Crystal	Space group	Method	Remark	ΔHf [eV atom⁻¹]
HgGa4Bi4Te	R3m	r2SCAN	-	-0.06
Sn3SeS5	R3	rVV10	-	-0.46
orthorhombic AlCuCoTi	Pmmm	OFR2	-	-0.33
CaSn2Te3	Immm	PET-OMat-S (machine-learned potential)	-	-0.73
TiTaWRu3	P3m1	PBEsol	-	-0.22
BaW2O6	C2/m	PBEsol	-	-2.42
KNaMg2Si4O10F2	C2/m	SOGGA11	doubtful: it includes the strain energy of another functional's geometry	-2.54
tetragonal PdPtNi2	P4/mmm	PBEsol	-	-0.03
tetragonal Ni4Ru3Co	P4/mmm	WC	doubtful: it includes the strain energy of another functional's geometry	0.15
tetragonal InPd5Sb	P4/mmm	BEEF-vdW	-	-0.46
tetragonal SnAl4Pt	P4/mmm	r²SCAN+rVV10	-	-0.41
tetragonal PtRh2V3	P4/mmm	OFR2	-	-0.45
NaRhSe2	R-3m	PBEsol	-	-0.68
hexagonal CuBaP	P6_3/mmc	PBEsol	-	-0.79
GaAl3N4	Pmn21	r2SCAN	-	-1.39
tetragonal AlMn2	I4/mcm	PET-OMat-S (machine-learned potential)	not the ground state	0.11
orthorhombic CuCdCsSe2	Cmme	r2SCAN	-	-0.84
Rh3NiGa2	P-3m1	rMS-RPBEl	doubtful: it includes the strain energy of another functional's geometry	-0.54
tetragonal NbTaHf2Ge2	P-4m2	revTPSS	-	-0.68
tetragonal Ni2PtTi	P4/mmm	PET-OMat-S (machine-learned potential)	-	-0.65
CaSnSe2	R-3m	MS-B86bl	-	-1.15
tetragonal Cu2CoCaO4	P4/mmm	PBEsol	-	-1.19
monoclinic LaCaN4	C2	SCAN+rVV10	doubtful: it includes the strain energy of another functional's geometry	-0.93
LaAlCO	R-3m	r2SCAN	-	-1.63